DFT results

LAK on r2SCAN geometries predicts that an In atom (neighbours O at 2.08, 2.09, 2.12, 2.16 and 2.18 Å; nearest metal Zn at 2.94 Å; 5.31 Å from the defect) at an O vacancy (charge +1; the missing O was bonded to 3 In and 1 Zn; nearest metals In at 1.9 Å, Zn at 2.2 Å, In at 2.5 Å, In at 2.8 Å and In at 2.9 Å) in low-density non-crystalline InGaZnO4 (mass density 5.53 g/cm³) (remark: a learned potential made the glass; this form is never the stable one in HSE06) has an integrated s spin density within the atom's PAW sphere of 0.005 electrons, a p-orbital spin population in the atom's PAW sphere of 0.003 electrons and a d contribution to the atomic spin moment inside the PAW sphere of 0.001 electrons.
r2SCAN meta-GGA gives a Ga atom (neighbours O at 1.82, 1.84, 1.84 and 1.86 Å; nearest metal Zn at 3.19 Å; 4.67 Å from the defect) at an O vacancy (charge +1; the missing O was bonded to 2 Ga and 1 Zn; nearest metals Ga at 1.9 Å, Zn at 2.0 Å, Ga at 2.2 Å, Ga at 3.2 Å and Ga at 3.5 Å) in amorphous Ga-Zn oxide (Ga:Zn = 2:1) (remark: a learned potential made the glass; this form is never the stable one in HSE06) an integrated s spin density within the atom's PAW sphere of 0.002 electrons, a p-orbital spin population in the atom's PAW sphere of 0.002 electrons and a d contribution to the atomic spin moment inside the PAW sphere of 0.001 electrons.
HSE06 on r2SCAN geometries gives an O atom (neighbours Zn at 1.98 Å (which has 4 O), In at 2.11 Å (6 O), In at 2.11 Å (6 O), In at 2.54 Å (7 O); 2.55 Å from the defect) at interstitial H (charge 0; as H on metal; nearest metals Zn at 1.7 Å, Zn at 2.3 Å, Ga at 2.9 Å, Ga at 3.2 Å and Ga at 3.3 Å) in amorphous In-Ga-Zn oxide (In:Ga:Zn = 3:2:1) (remark: a learned potential made the glass; the structure isn't a minimum in HSE06; this form is never the stable one in HSE06) an integrated s spin density within the atom's PAW sphere of 0.006 electrons and a p-orbital spin population in the atom's PAW sphere of 0.093 electrons.
HSE06 on r2SCAN geometries gives a Zn atom (neighbours O at 1.91, 1.98 and 2.06 Å; nearest metal Zn at 2.86 Å; 1.83 Å from the defect) with the most spin in its sphere at an O vacancy (charge +1; the missing O was bonded to 4 Zn; nearest metals Zn at 1.8 Å, Zn at 1.9 Å, Zn at 2.0 Å, Zn at 2.3 Å and Ga at 3.5 Å) in amorphous In-Ga-Zn oxide (In:Ga:Zn = 1:1:4) (remark: a learned potential made the glass; this form is never the stable one in HSE06) an integrated s spin density within the atom's PAW sphere of 0.053 electrons, a p-orbital spin population in the atom's PAW sphere of 0.056 electrons and a d contribution to the atomic spin moment inside the PAW sphere of 0.002 electrons.
LAK on r2SCAN geometries gives a Ga atom (neighbours O at 1.90, 1.94, 1.99 and 2.03 Å; nearest metal In at 3.03 Å; 1.85 Å from the defect) with the most spin in its sphere at an O vacancy (charge +1; the missing O was bonded to 2 Ga; nearest metals Ga at 1.9 Å, Ga at 2.4 Å, Zn at 2.7 Å, Ga at 2.9 Å and Zn at 3.0 Å) in amorphous oxide with a metal composition of In:Ga:Zn = 1:4:1 (remark: a learned potential made the glass; this form is never the stable one in HSE06) an integrated s spin density within the atom's PAW sphere of 0.127 electrons, a p-orbital spin population in the atom's PAW sphere of 0.091 electrons and a d contribution to the atomic spin moment inside the PAW sphere of 0.004 electrons.
HSE06 on r2SCAN geometries predicts that an H atom (neighbours Zn at 1.67 Å (which has 3 O), In at 2.32 Å (5 O); nearest O at 2.72 and 2.74 Å) at an O vacancy holding one H (charge 0; as H on metal; the missing O was bonded to 1 In, 2 Ga and 1 Zn; nearest metals Ga at 1.7 Å, Ga at 1.9 Å, Zn at 1.9 Å, In at 2.6 Å and Ga at 3.2 Å) in amorphous oxide with a metal composition of In:Ga:Zn = 1:3:6 (remark: a learned potential made the glass; this form is never the stable one in HSE06) has an integrated s spin density within the atom's PAW sphere of 0.056 electrons.
HSE06 on r2SCAN geometries predicts that an In atom (neighbours O at 2.13, 2.14, 2.16, 2.19, 2.25 and 2.39 Å; nearest metal In at 2.98 Å; 5.56 Å from the defect) at an O vacancy holding one H (charge 0; as H on metal; the missing O was bonded to 1 In and 2 Zn; nearest metals Zn at 1.8 Å, Zn at 2.2 Å, Zn at 2.8 Å, In at 3.0 Å and Zn at 3.3 Å) in amorphous In-Ga-Zn oxide (In:Ga:Zn = 1:1:2) (remark: a learned potential made the glass; it may ionize in a larger cell; this form is never the stable one in HSE06) has an integrated s spin density within the atom's PAW sphere of 0.006 electrons, a p-orbital spin population in the atom's PAW sphere of 0.002 electrons and a d contribution to the atomic spin moment inside the PAW sphere of 0.001 electrons.
HSE06 on r2SCAN geometries gives a Ga atom (neighbours O at 1.80, 1.83, 1.89 and 1.93 Å; nearest metal Ga at 3.06 Å; 4.47 Å from the defect) at interstitial H (charge 0; as H on metal; nearest metals Ga at 2.2 Å, In at 2.8 Å, Ga at 2.8 Å, Ga at 3.0 Å and Ga at 3.1 Å) in a-InGaO (In:Ga = 1:5) (remark: a learned potential made the glass; the structure isn't a minimum in HSE06; this form is never the stable one in HSE06) an integrated s spin density within the atom's PAW sphere of 0.001 electrons, a p-orbital spin population in the atom's PAW sphere of 0.003 electrons and a d contribution to the atomic spin moment inside the PAW sphere of 0.001 electrons.
HSE06 on r2SCAN geometries gives an O atom (neighbours Ga at 1.83 Å (which has 3 O), Ga at 1.88 Å (5 O), In at 2.13 Å (5 O); 3.09 Å from the defect) at an O vacancy (charge +1; the missing O was bonded to 2 Ga and 1 Zn; nearest metals Ga at 1.8 Å, Zn at 2.0 Å, In at 2.5 Å, Ga at 3.0 Å and Zn at 3.2 Å) in amorphous In-Ga-Zn oxide (In:Ga:Zn = 2:3:1) (remark: a learned potential made the glass; it may ionize in a larger cell; this form is never the stable one in HSE06) an integrated s spin density within the atom's PAW sphere of 0.007 electrons and a p-orbital spin population in the atom's PAW sphere of 0.030 electrons.
r2SCAN meta-GGA gives an O atom (neighbours Ga at 1.89 Å (which has 4 O), Zn at 1.96 Å (3 O), Zn at 1.99 Å (4 O), Zn at 2.31 Å (4 O); 3.2 Å from the defect) at an O vacancy (charge +1; the missing O was bonded to 2 Ga and 1 Zn; nearest metals Zn at 1.9 Å, Ga at 2.1 Å, Ga at 2.3 Å, Ga at 3.2 Å and Zn at 3.2 Å) in a-GaZnO (Ga:Zn = 1:1) (remark: a learned potential made the glass; it may ionize in a larger cell; this form is never the stable one in HSE06) an integrated s spin density within the atom's PAW sphere of 0.007 electrons and a p-orbital spin population in the atom's PAW sphere of 0.027 electrons.
HSE06 on r2SCAN geometries gives a Ga atom (neighbours O at 1.80, 1.84 and 1.87 Å; nearest metal Zn at 2.89 Å; 1.73 Å from the defect) with the most spin in its sphere at an O vacancy (charge +1; the missing O was bonded to 2 Ga and 1 Zn; nearest metals Ga at 1.7 Å, Zn at 1.9 Å, Zn at 2.5 Å, Ga at 3.2 Å and Zn at 3.6 Å) in amorphous Ga-Zn oxide (Ga:Zn = 1:2) (remark: a learned potential made the glass; this form is never the stable one in HSE06) an integrated s spin density within the atom's PAW sphere of 0.076 electrons, a p-orbital spin population in the atom's PAW sphere of 0.100 electrons and a d contribution to the atomic spin moment inside the PAW sphere of 0.011 electrons.
HSE06 on r2SCAN geometries gives an In atom (neighbours O at 2.03, 2.08, 2.09 and 2.11 Å; nearest metal Zn at 2.98 Å; 2.65 Å from the defect) at interstitial H (charge 0; as H on metal; nearest metals Zn at 1.7 Å, Zn at 1.9 Å, In at 2.1 Å, In at 2.7 Å and Zn at 3.1 Å) in a-InZnO (In:Zn = 1:3) (remark: a learned potential made the glass; the structure isn't a minimum in HSE06; this form is never the stable one in HSE06) an integrated s spin density within the atom's PAW sphere of -0.002 electrons, a p-orbital spin population in the atom's PAW sphere of -0.003 electrons and a d contribution to the atomic spin moment inside the PAW sphere of -0.001 electrons.
HSE06 on r2SCAN geometries predicts that a Ga atom (neighbours O at 1.85, 1.90, 1.93, 1.94 and 2.02 Å; nearest metal In at 3.02 Å; 2.66 Å from the defect) at interstitial H (charge 0; as H on metal; nearest metals In at 2.1 Å, Ga at 2.7 Å, In at 2.8 Å, In at 3.2 Å and Ga at 3.2 Å) in amorphous In-Ga oxide (In:Ga = 2:1) (remark: a learned potential made the glass; the structure isn't a minimum in HSE06; this form is never the stable one in HSE06) has an integrated s spin density within the atom's PAW sphere of -0.002 electrons, a p-orbital spin population in the atom's PAW sphere of -0.003 electrons and a d contribution to the atomic spin moment inside the PAW sphere of 0.000 electrons.
r2SCAN meta-GGA gives an In atom (neighbours O at 2.10, 2.11, 2.13, 2.26, 2.31 and 2.34 Å; nearest metal Ga at 3.09 Å; 4.88 Å from the defect) at an O vacancy (charge +1; the missing O was bonded to 3 Ga; nearest metals Ga at 1.9 Å, Ga at 2.0 Å, Ga at 2.5 Å, In at 3.2 Å and Ga at 3.3 Å) in a-InGaO (In:Ga = 1:2) (remark: a learned potential made the glass; it may ionize in a larger cell; this form is never the stable one in HSE06) an integrated s spin density within the atom's PAW sphere of 0.003 electrons, a p-orbital spin population in the atom's PAW sphere of 0.001 electrons and a d contribution to the atomic spin moment inside the PAW sphere of 0.000 electrons.
HSE06 on r2SCAN geometries predicts that a Ga atom (neighbours O at 1.81, 1.85, 1.90 and 1.92 Å; nearest metal Ga at 2.73 Å; 4.51 Å from the defect) at an O vacancy (charge +1; the missing O was bonded to 1 In and 2 Ga; nearest metals In at 1.7 Å, Ga at 2.0 Å, Ga at 2.0 Å, Ga at 3.6 Å and Ga at 3.8 Å) in amorphous oxide with a metal composition of In:Ga:Zn = 1:2:1 (remark: a learned potential made the glass; this form is never the stable one in HSE06) has an integrated s spin density within the atom's PAW sphere of 0.002 electrons, a p-orbital spin population in the atom's PAW sphere of 0.002 electrons and a d contribution to the atomic spin moment inside the PAW sphere of 0.001 electrons.
LAK on r2SCAN geometries predicts that an In atom (neighbours O at 2.06, 2.10, 2.10, 2.14 and 2.29 Å; nearest metal Ga at 3.06 Å; 5.05 Å from the defect) at an O vacancy (charge +1; the missing O was bonded to 4 In; nearest metals In at 2.2 Å, In at 2.3 Å, In at 2.5 Å, In at 2.7 Å and Ga at 3.3 Å) in amorphous oxide with a metal composition of In:Ga:Zn = 4:1:1 (remark: a learned potential made the glass; it may ionize in a larger cell; this form is never the stable one in HSE06) has an integrated s spin density within the atom's PAW sphere of 0.006 electrons, a p-orbital spin population in the atom's PAW sphere of 0.004 electrons and a d contribution to the atomic spin moment inside the PAW sphere of 0.000 electrons.
r2SCAN meta-GGA gives a Zn atom (neighbours O at 1.93, 1.94 and 2.12 Å; nearest metal In at 2.98 Å; 1.89 Å from the defect) at an O vacancy (charge +1; the missing O was bonded to 2 In, 1 Ga and 1 Zn; nearest metals Ga at 1.8 Å, Zn at 1.9 Å, In at 2.7 Å, In at 2.8 Å and Zn at 3.3 Å) in amorphous oxide with a metal composition of In:Ga:Zn = 2:1:2 (remark: a learned potential made the glass; this form is never the stable one in HSE06) an integrated s spin density within the atom's PAW sphere of 0.049 electrons, a p-orbital spin population in the atom's PAW sphere of 0.045 electrons and a d contribution to the atomic spin moment inside the PAW sphere of 0.003 electrons.
r2SCAN meta-GGA gives a Ga atom (neighbours O at 1.78, 1.84 and 1.88 Å; nearest metal In at 3.11 Å; 1.77 Å from the defect) at an O vacancy (charge +1; the missing O was bonded to 2 Ga and 1 Zn; nearest metals Ga at 1.8 Å, Ga at 1.8 Å, Zn at 2.1 Å, Ga at 2.9 Å and Zn at 3.5 Å) in amorphous oxide with a metal composition of In:Ga:Zn = 1:3:2 (remark: a learned potential made the glass; this form is never the stable one in HSE06) an integrated s spin density within the atom's PAW sphere of 0.026 electrons, a p-orbital spin population in the atom's PAW sphere of 0.055 electrons and a d contribution to the atomic spin moment inside the PAW sphere of 0.013 electrons.
HSE06 on r2SCAN geometries gives an In atom (neighbours O at 2.04, 2.05, 2.16, 2.33, 2.40 and 2.56 Å; nearest metal Ga at 2.96 Å; 2.49 Å from the defect) at interstitial H (charge 0; as H on metal; nearest metals Zn at 1.7 Å, In at 2.3 Å, In at 2.5 Å, In at 3.1 Å and Zn at 3.2 Å) in amorphous oxide with a metal composition of In:Ga:Zn = 5:1:6 (remark: a learned potential made the glass; the structure isn't a minimum in HSE06; this form is never the stable one in HSE06) an integrated s spin density within the atom's PAW sphere of -0.003 electrons, a p-orbital spin population in the atom's PAW sphere of -0.003 electrons and a d contribution to the atomic spin moment inside the PAW sphere of 0.001 electrons.
r2SCAN meta-GGA predicts that an In atom (neighbours O at 2.08, 2.16, 2.21, 2.21, 2.26 and 2.32 Å; nearest metal Ga at 3.14 Å; 4.16 Å from the defect) at an O vacancy (charge +1; the missing O was bonded to 2 In and 1 Ga; nearest metals In at 2.1 Å, In at 2.3 Å, Ga at 3.3 Å, In at 3.4 Å and In at 3.6 Å) in a-InGaO (In:Ga = 1:1) (remark: a learned potential made the glass; it may ionize in a larger cell; this form is never the stable one in HSE06) has an integrated s spin density within the atom's PAW sphere of 0.005 electrons, a p-orbital spin population in the atom's PAW sphere of 0.001 electrons and a d contribution to the atomic spin moment inside the PAW sphere of 0.000 electrons.
LAK on r2SCAN geometries predicts that an In atom (neighbours O at 2.15, 2.17, 2.30, 2.32 and 2.45 Å; nearest metal Zn at 3.15 Å; 2.11 Å from the defect) with the most spin in its sphere at an O vacancy (charge +1; the missing O was bonded to 2 In, 1 Ga and 1 Zn; nearest metals In at 2.1 Å, Zn at 2.3 Å, In at 2.6 Å, In at 3.2 Å and Ga at 3.2 Å) in amorphous oxide with a metal composition of In:Ga:Zn = 5:1:3 (remark: a learned potential made the glass; it may ionize in a larger cell; this form is never the stable one in HSE06) has an integrated s spin density within the atom's PAW sphere of 0.142 electrons, a p-orbital spin population in the atom's PAW sphere of 0.078 electrons and a d contribution to the atomic spin moment inside the PAW sphere of -0.002 electrons.
HSE06 on r2SCAN geometries gives a Zn atom (neighbours O at 1.95, 2.00, 2.02 and 2.02 Å; nearest metal Zn at 2.74 Å; 2.42 Å from the defect) at interstitial H (charge 0; as H on metal; nearest metals Zn at 1.7 Å, Zn at 1.7 Å, Zn at 2.4 Å, Zn at 2.7 Å and Zn at 2.8 Å) in a-InZnO (In:Zn = 1:5) (remark: a learned potential made the glass; this form is never the stable one in HSE06) an integrated s spin density within the atom's PAW sphere of -0.002 electrons, a p-orbital spin population in the atom's PAW sphere of -0.002 electrons and a d contribution to the atomic spin moment inside the PAW sphere of 0.001 electrons.
LAK on r2SCAN geometries predicts that a Ga atom (neighbours O at 1.88, 1.89, 1.89 and 1.90 Å; nearest metal Ga at 2.96 Å; 2.02 Å from the defect) at an O vacancy holding one H (charge 0; as H on metal; the missing O was bonded to 3 Ga; nearest metals Ga at 1.7 Å, Ga at 1.8 Å, Ga at 2.0 Å, Ga at 3.2 Å and Ga at 3.5 Å) in a-GaZnO (Ga:Zn = 5:1) (remark: a learned potential made the glass; this form is never the stable one in HSE06) has an integrated s spin density within the atom's PAW sphere of 0.025 electrons, a p-orbital spin population in the atom's PAW sphere of 0.020 electrons and a d contribution to the atomic spin moment inside the PAW sphere of 0.010 electrons.
HSE06 on r2SCAN geometries gives an In atom (neighbours O at 2.10, 2.11, 2.19, 2.21, 2.22 and 2.33 Å; nearest metal In at 3.00 Å; 3.0 Å from the defect) at interstitial H (charge 0; as H on metal; nearest metals Zn at 1.7 Å, Zn at 2.0 Å, In at 2.9 Å, In at 3.0 Å and In at 3.2 Å) in amorphous oxide with a metal composition of In:Ga:Zn = 3:1:1 (remark: a learned potential made the glass; the structure isn't a minimum in HSE06; this form is never the stable one in HSE06) an integrated s spin density within the atom's PAW sphere of -0.002 electrons, a p-orbital spin population in the atom's PAW sphere of -0.002 electrons and a d contribution to the atomic spin moment inside the PAW sphere of 0.000 electrons.
LAK on r2SCAN geometries predicts that an In atom (neighbours O at 2.09, 2.13, 2.20, 2.23, 2.25 and 2.38 Å; nearest metal Zn at 2.89 Å; 3.42 Å from the defect) at an O vacancy (charge +1; the missing O was bonded to 2 In and 2 Zn; nearest metals Zn at 2.0 Å, In at 2.1 Å, In at 2.4 Å, Zn at 2.8 Å and In at 3.4 Å) in amorphous oxide with a metal composition of In:Ga:Zn = 2:1:3 (remark: a learned potential made the glass; it may ionize in a larger cell; this form is never the stable one in HSE06) has an integrated s spin density within the atom's PAW sphere of 0.003 electrons, a p-orbital spin population in the atom's PAW sphere of 0.000 electrons and a d contribution to the atomic spin moment inside the PAW sphere of 0.000 electrons.
LAK on r2SCAN geometries predicts that an In atom (neighbours O at 2.08, 2.14, 2.15, 2.15 and 2.27 Å; nearest metal Zn at 3.05 Å; 4.98 Å from the defect) at an O vacancy (charge +1; the missing O was bonded to 1 In and 2 Zn; nearest metals Zn at 1.9 Å, In at 2.0 Å, Zn at 2.9 Å, Zn at 3.3 Å and Zn at 3.4 Å) in amorphous In-Zn oxide (In:Zn = 1:2) (remark: a learned potential made the glass; it may ionize in a larger cell; this form is never the stable one in HSE06) has an integrated s spin density within the atom's PAW sphere of 0.002 electrons, a p-orbital spin population in the atom's PAW sphere of 0.001 electrons and a d contribution to the atomic spin moment inside the PAW sphere of 0.000 electrons.
LAK on r2SCAN geometries gives an In atom (neighbours O at 2.08, 2.11, 2.16, 2.21, 2.23 and 2.51 Å; nearest metal Zn at 3.00 Å; 3.27 Å from the defect) at interstitial H (charge 0; as H on metal; nearest metals Zn at 1.8 Å, Zn at 1.8 Å, In at 2.9 Å, In at 3.0 Å and Zn at 3.2 Å) in a-InZnO (In:Zn = 1:1) (remark: a learned potential made the glass; the structure isn't a minimum in HSE06; this form is never the stable one in HSE06) an integrated s spin density within the atom's PAW sphere of -0.002 electrons, a p-orbital spin population in the atom's PAW sphere of -0.002 electrons and a d contribution to the atomic spin moment inside the PAW sphere of 0.000 electrons.
r2SCAN meta-GGA gives a Ga atom (neighbours O at 1.85, 1.90, 1.93, 1.96 and 2.13 Å; nearest metal Ga at 2.78 Å; 4.44 Å from the defect) at an O vacancy (charge +1; the missing O was bonded to 2 Ga; nearest metals Ga at 1.8 Å, Ga at 1.9 Å, Ga at 2.6 Å, Ga at 3.6 Å and Ga at 3.6 Å) in amorphous Ga2O3 (remark: a learned potential made the glass; the structure isn't a minimum in HSE06; this form is never the stable one in HSE06) an integrated s spin density within the atom's PAW sphere of 0.002 electrons, a p-orbital spin population in the atom's PAW sphere of 0.001 electrons and a d contribution to the atomic spin moment inside the PAW sphere of 0.001 electrons.